Computed values

compound; symmetry; functional; remark; result
In1 Mg2 Sn1 Sr1; I4mm; PET-MAD-S 1.6 (machine-learned potential); -; "shear modulus (Hill average) 26.42 GPa; Young's modulus (Hill average) 64.31 GPa; elastic constant C11 69.90 GPa; elastic constant C12 16.73 GPa; elastic constant C13 22.31 GPa; elastic constant C33 79.88 GPa"
Ag1 As3 Sn2; Cc; GGA-PBEsol; -; "shear modulus (Hill average) 19.98 GPa; Young's modulus (Hill average) 53.65 GPa; Poisson's ratio (Hill average) 0.343; longitudinal speed of sound in a polycrystal 3.801 km/s; transverse speed of sound in a polycrystal 1.860 km/s; elastic Debye temperature 206.5 K"
Fe2CoNi; Pmmm; EAM (force field); -; "shear modulus (Hill average) 46.18 GPa; Young's modulus (Hill average) 124.9 GPa; Poisson's ratio (Hill average) 0.352; longitudinal speed of sound in a polycrystal 4.911 km/s; transverse speed of sound in a polycrystal 2.349 km/s; elastic Debye temperature 349.7 K"
Cu1 In2 Ni2; P-3m1; SevenNet-0 (machine-learned potential); -; "shear modulus (Hill average) 25.86 GPa; Young's modulus (Hill average) 72.41 GPa; elastic constant C11 161.0 GPa; elastic constant C12 112.5 GPa; elastic constant C13 92.25 GPa; elastic constant C33 172.0 GPa"
Al4 Co1 Pt2; P2/m; PET-OMat-S (machine-learned potential); -; "shear modulus (Hill average) 81.88 GPa; Young's modulus (Hill average) 208.1 GPa; highest zone-centre vibration of the computed cell 407.8 cm⁻¹; Poisson's ratio (Hill average) 0.270; longitudinal speed of sound in a polycrystal 5.389 km/s; transverse speed of sound in a polycrystal 3.023 km/s"
Cr2 O6 Ti1; P-31m; MACE-MPA-0 (machine-learned potential); -; "shear modulus (Hill average) 82.48 GPa; Young's modulus (Hill average) 215.0 GPa; elastic constant C11 297.1 GPa; elastic constant C12 136.4 GPa; elastic constant C13 133.9 GPa; elastic constant C33 244.9 GPa"
BaGe7As6P6; P-1; SevenNet-l3i5 (machine-learned potential); -; "shear modulus (Hill average) 15.36 GPa; Young's modulus (Hill average) 39.40 GPa; highest zone-centre vibration of the computed cell 320.9 cm⁻¹; energy of mixing from BaGe7P12 and BaGe7As12 in the R-3 structure 21.94 meV/atom; Poisson's ratio (Hill average) 0.283; longitudinal speed of sound in a polycrystal 3.379 km/s"
Co1 Fe3 Ni6; P21/m; PET-OMat-S (machine-learned potential); -; "shear modulus (Hill average) 84.47 GPa; Young's modulus (Hill average) 217.3 GPa; Poisson's ratio (Hill average) 0.286; longitudinal speed of sound in a polycrystal 5.694 km/s; transverse speed of sound in a polycrystal 3.116 km/s; elastic Debye temperature 464.5 K"
Li2 O1 S2 Sn1; P1; MACE-MPA-0+D3(BJ) (machine-learned potential); -; "shear modulus (Hill average) 17.31 GPa; Young's modulus (Hill average) 45.72 GPa; highest zone-centre vibration of the computed cell 617.1 cm⁻¹; energy of mixing from Li2SnO3 and Li2SnS3 in the Cmc21 structure 37.89 meV/atom; Poisson's ratio (Hill average) 0.321; longitudinal speed of sound in a polycrystal 4.457 km/s"
Fe11 Ir4 Mn1; Pm-3m; MACE-MPA-0 (machine-learned potential); -; "shear modulus (Hill average) 67.74 GPa; Young's modulus (Hill average) 179.5 GPa; highest zone-centre vibration of the computed cell 261.0 cm⁻¹; energy of mixing from Fe3Ir and Mn3Ir in the Fm-3m structure 20.78 meV/atom; Poisson's ratio (Hill average) 0.325"
Au4 Cs3 O4 Rb1; Imm2; GGA-PBEsol; -; "shear modulus (Hill average) 10.36 GPa; Young's modulus (Hill average) 27.51 GPa; highest zone-centre vibration of the computed cell 544.3 cm⁻¹; energy of mixing from RbAuO and CsAuO in the I4/mmm structure 3.690 meV/atom; Poisson's ratio (Hill average) 0.328; longitudinal speed of sound in a polycrystal 2.364 km/s"
PtPd4Ni4; I4/mmm; PET-OMat-S (machine-learned potential); -; "shear modulus (Hill average) 62.99 GPa; Young's modulus (Hill average) 169.4 GPa; elastic constant C11 278.1 GPa; elastic constant C12 116.6 GPa; elastic constant C13 158.3 GPa; elastic constant C33 216.6 GPa"
Ag1 S4 Sr1 Ta1; P21/m; SevenNet-0 (machine-learned potential); doubtful: it relaxed to a cell whose proportions differ from the given one's by over 8%; "shear modulus (Hill average) 5.02 GPa; Young's modulus (Hill average) 13.24 GPa; Poisson's ratio (Hill average) 0.317; longitudinal speed of sound in a polycrystal 2.094 km/s; transverse speed of sound in a polycrystal 1.083 km/s; elastic Debye temperature 118.9 K"
Fe2Co3Pd; P3m1; PET-OMat-S (machine-learned potential); -; "shear modulus (Hill average) 56.79 GPa; Young's modulus (Hill average) 144.6 GPa; elastic constant C11 198.7 GPa; elastic constant C12 89.37 GPa; elastic constant C13 41.41 GPa; elastic constant C33 216.4 GPa"
As2 Be1 Si1; Pmn21; r²SCAN; -; "shear modulus (Hill average) 60.61 GPa; Young's modulus (Hill average) 145.4 GPa; Poisson's ratio (Hill average) 0.200; longitudinal speed of sound in a polycrystal 6.300 km/s; transverse speed of sound in a polycrystal 3.858 km/s; elastic Debye temperature 474.7 K"
Au1 Nb1 S3; P21/m; rVV10; -; "shear modulus (Hill average) 15.44 GPa; Young's modulus (Hill average) 41.73 GPa; Poisson's ratio (Hill average) 0.352"
Zn7S3Te3Se; Cm; MACE-MPA-0 (machine-learned potential); -; "shear modulus (Hill average) 22.95 GPa; Young's modulus (Hill average) 59.68 GPa; highest zone-centre vibration of the computed cell 287.3 cm⁻¹; energy of mixing from Zn7S3Te4 and Zn7S3Se4 in the Imm2 structure 4.322 meV/atom; Poisson's ratio (Hill average) 0.300; longitudinal speed of sound in a polycrystal 4.049 km/s"
Ca2Mg3Ag; P63/mmc; PET-OMat-S (machine-learned potential); -; "shear modulus (Hill average) 19.08 GPa; Young's modulus (Hill average) 48.12 GPa; elastic constant C11 57.60 GPa; elastic constant C12 21.28 GPa; elastic constant C13 20.60 GPa; elastic constant C33 61.71 GPa"
HfGeO4 (hafnium germanate); P4/nbm; GGA-PBEsol; -; "shear modulus (Hill average) 78.56 GPa; Young's modulus (Hill average) 212.6 GPa; elastic constant C11 363.7 GPa; elastic constant C12 186.9 GPa; elastic constant C13 147.6 GPa"
Al2 As1 Ga2 In2 N3 P2; P1; PET-OMat-S (machine-learned potential); -; "shear modulus (Hill average) 45.47 GPa; Young's modulus (Hill average) 116.7 GPa; highest zone-centre vibration of the computed cell 515.5 cm⁻¹; energy of mixing from Ga4Al2N3AsP2 and In4Al2N3AsP2 in the R3 structure -49.31 meV/atom; Poisson's ratio (Hill average) 0.283; Vickers hardness (empirical estimate) 6.866 GPa"
C1 Si8 Sn1; Cm; PET-MAD-S 1.6 (machine-learned potential); -; "shear modulus (Hill average) 57.62 GPa; Young's modulus (Hill average) 142.2 GPa; highest zone-centre vibration of the computed cell 710.4 cm⁻¹; energy of mixing from SnSi4 and CSi4 in the Imm2 structure 75.83 meV/atom; Poisson's ratio (Hill average) 0.234; longitudinal speed of sound in a polycrystal 7.285 km/s"
BaMg2PtAu; I4mm; PET-MAD-S 1.6 (machine-learned potential); -; "shear modulus (Hill average) 23.13 GPa; Young's modulus (Hill average) 61.07 GPa; elastic constant C11 83.33 GPa; elastic constant C12 36.02 GPa; elastic constant C13 47.49 GPa; elastic constant C33 81.86 GPa"
Cu1 Ge1 P3 Si1; Cm; PET-OMAD-S (machine-learned potential); -; "shear modulus (Hill average) 44.57 GPa; Young's modulus (Hill average) 115.5 GPa; Poisson's ratio (Hill average) 0.296; longitudinal speed of sound in a polycrystal 6.289 km/s; transverse speed of sound in a polycrystal 3.386 km/s; elastic Debye temperature 427.0 K"
Cd3 Hg2 S7 Zn2; R3m; GGA-PBEsol; -; "shear modulus (Hill average) 19.53 GPa; Young's modulus (Hill average) 53.19 GPa; elastic constant C11 91.75 GPa; elastic constant C12 47.62 GPa"
B4 Nb2 Sc1; Immm; PET-OMAD-S (machine-learned potential); -; "shear modulus (Hill average) 181.4 GPa; Young's modulus (Hill average) 425.6 GPa; Poisson's ratio (Hill average) 0.173; longitudinal speed of sound in a polycrystal 8.627 km/s; transverse speed of sound in a polycrystal 5.424 km/s; elastic Debye temperature 810.8 K"
Mo2 Ti1; I4/mmm; EAM (force field); -; "shear modulus (Hill average) 96.14 GPa; Young's modulus (Hill average) 248.8 GPa; elastic constant C11 329.6 GPa; elastic constant C12 146.4 GPa; elastic constant C13 144.0 GPa; elastic constant C33 289.4 GPa"
Mg3 Se4 Zn1; I-42m; r²SCAN; -; "shear modulus (Hill average) 19.84 GPa; Young's modulus (Hill average) 52.95 GPa; elastic constant C11 68.80 GPa; elastic constant C12 45.40 GPa; elastic constant C13 45.62 GPa; elastic constant C33 68.36 GPa"
N1 Nb1 O3 Zr1; P21; MACE-MPA-0 (machine-learned potential); -; "shear modulus (Hill average) 82.22 GPa; Young's modulus (Hill average) 213.5 GPa; Poisson's ratio (Hill average) 0.298; longitudinal speed of sound in a polycrystal 7.043 km/s; transverse speed of sound in a polycrystal 3.777 km/s; elastic Debye temperature 551.3 K"
CuGa2AsTe2; F222; GGA-PBEsol; doubtful: it relaxed to a cell whose proportions differ from the given one's by over 8%; "shear modulus (Hill average) 29.33 GPa; Young's modulus (Hill average) 75.70 GPa; elastic constant C11 103.3 GPa; elastic constant C12 29.83 GPa; elastic constant C13 47.18 GPa; elastic constant C33 87.23 GPa"
IrRhCoCu; P3m1; PET-OMat-S (machine-learned potential); -; "shear modulus (Hill average) 93.64 GPa; Young's modulus (Hill average) 243.3 GPa; elastic constant C11 367.5 GPa; elastic constant C12 134.2 GPa; elastic constant C13 119.7 GPa; elastic constant C33 338.9 GPa"
Au1 H2 Li1; R-3m; GGA-PBEsol; -; "shear modulus (Hill average) 22.16 GPa; Young's modulus (Hill average) 56.68 GPa; elastic constant C11 65.52 GPa; elastic constant C12 30.15 GPa; elastic constant C13 23.02 GPa; elastic constant C33 106.0 GPa"
Pt3 S9 Se1 Sn2; Cm; MACE-MPA-0+D3(BJ) (machine-learned potential); -; "shear modulus (Hill average) 26.59 GPa; Young's modulus (Hill average) 68.35 GPa; Poisson's ratio (Hill average) 0.285"